{"formula": "monoclinic IrCoGeSi", "sg": "P2₁", "xc": "MACE-MPA-0 (machine-learned potential)", "volume [Å³ per atom]": 13}
{"formula": "PtPdGe2", "sg": "Pmc21", "xc": "BLYP", "density of states within about 0.2 eV of the Fermi level [states/eV per atom]": 0.244}
{"formula": "orthorhombic pentalithium aluminate", "sg": "Pmmn", "case": "(010) slab, 12.8 Å film", "xc": "PBE0@PBE", "computed smallest direct gap [eV]": 5.410}
{"formula": "PbBr2", "sg": "Pnma", "case": "sheet, 2 layers", "xc": "DFT (LDA)", "mean electron mass [electron masses]": 0.29}
{"formula": "hexagonal MoVTe₄", "sg": "P6̄m2", "case": "neutral Mo-site vacancy (v_Mo), 24-atom cell", "xc": "DFT (LDA)", "density of states within about 0.4 eV of the Fermi level [states/eV per atom]": 0.685, "spin polarisation near the Fermi level [%]": -6.73, "net spin moment of the cell [μB]": 3.039, "largest spin moment on one atom [μB]": 0.798}
{"formula": "tetragonal In₄PbTe₃", "sg": "I4/mcm", "xc": "TPSS", "computed gap between filled and empty levels [eV]": 0.000}
{"formula": "gamma-brass Ag₅Zn₈", "case": "Al substituting for Zn (AlZn) (12-fold site), 1 in 16", "xc": "DFT (LDA)", "remark": "doubtful: it includes the strain energy of another functional's geometry", "substitution energy [eV]": -0.2}
{"formula": "trigonal SnGe₄C", "sg": "P3m1", "case": "(112̄0) slab, 3.9 Å film", "xc": "optB88-vdW", "remark": "doubtful: it includes the strain energy of another functional's geometry", "surface energy [J/m²]": 0.4}
{"formula": "beta-Si3N4", "sg": "P63/m", "case": "(0001) surface, 7.3 Å film", "measured": "Si3N4 (phase not stated): mean surface energy 1.8 J/m² (clean powder surface)", "xc": "r²SCAN+D3(BJ)", "remark": "doubtful: it includes the strain energy of another functional's geometry", "surface energy [J/m²]": 3.2}
{"formula": "trigonal CdHg₂SeTe₂", "sg": "P3m1", "case": "(112̄0) slab, 9.2 Å film", "xc": "DFT (r2SCAN)", "mean distance to the nearest neighbour [Å]": 2.702, "distance between the film's outermost nuclei [Å]": 7.589, "shortest distance between two atoms [Å]": 2.616}
{"formula": "monoclinic GaAl₃N₄", "sg": "Cm", "xc": "PET-OMAD-S (machine-learned potential)", "volume [Å³ per atom]": 11}
{"formula": "tetragonal Hf₅CN₄", "sg": "I4/m", "case": "(110) slab, 10.2 Å film", "xc": "DFT (r2SCAN)", "computed band gap [eV]": 0.0}
{"formula": "trigonal GaAlPAs", "sg": "P3m1", "case": "neutral As interstitial (Asᵢ), 36-atom cell, from the pure elements", "xc": "SevenNet-0 (machine-learned potential)", "defect formation energy [eV]": 2.3}
{"formula": "tetragonal W₃MoO₁₂", "sg": "P4", "case": "neutral O-site vacancy (VO) (site 4 of 6), 32-atom cell", "xc": "DFT-PBEsol", "remark": "doubtful", "net spin moment of the cell [μB]": 0.223, "largest spin moment on one atom [μB]": 0.059}
{"formula": "monoclinic InAl₅N₆", "sg": "Cm", "case": "Ga substituting for Al (GaAl) (site 4 of 5), 1 in 10", "xc": "DFT-PBEsol", "lattice constant a [Å]": 16.61, "lattice constant b [Å]": 3.174, "lattice constant c [Å]": 5.138, "mean distance from the doped site to its 4 nearest neighbours [Å]": 1.978, "change in volume per atom [%]": 0.660}
{"formula": "D023 ZrAl3", "sg": "I4/mmm", "case": "(100) surface, 10.0 Å film", "xc": "r²SCAN+D3(BJ)", "density of states within about 0.2 eV of the Fermi level [states/eV per atom]": 0.384}
{"formula": "Li2Ag2Cl3Br", "sg": "R3m", "case": "(11-20) surface, 5.7 Å film", "xc": "DFT-PBEsol", "mean distance to the nearest neighbour [Å]": 2.402, "distance between the film's outermost nuclei [Å]": 4.243, "shortest distance between two atoms [Å]": 2.289}
{"formula": "zincblende SnSi", "xc": "DFT-PBEsol", "bulk modulus [GPa]": 61}
{"formula": "trigonal TaNbC₂", "sg": "P3̄m1", "xc": "DFT-PBEsol", "lattice constant a [Å]": 3.120, "lattice constant c [Å]": 10.66}
{"formula": "orthorhombic HfMo₂Si₆", "sg": "C222", "case": "(001) slab, 6.5 Å film", "xc": "optB88-vdW", "computed band gap [eV]": 0.0}
{"formula": "1T'-molybdenum ditelluride", "case": "As substituting for Te (AsTe) (site 2 of 4), 12.5% As", "xc": "DFT (LDA)", "density of states within about 0.4 eV of the Fermi level [states/eV per atom]": 0.398}
{"formula": "germanium telluride", "case": "thin film exposing the (112̄0) face, about 8 Å thick, with Cd for the outermost Ge", "xc": "rev-vdW-DF2", "ionization potential [eV]": 5.1}
{"formula": "HfTiZr2O8", "sg": "I-42m", "case": "neutral Hf interstitial, 24-atom cell", "xc": "DFT (r2SCAN)", "remark": "doubtful: a label or description may not fit the structure that was computed", "largest shift of a host atom [Å]": 2.402}
{"formula": "Mo3Al", "sg": "Immm", "xc": "DFT-PBE", "density of states within about 0.2 eV of the Fermi level [states/eV per atom]": 0.742, "mean Fermi velocity [10⁵ m/s]": 3.836}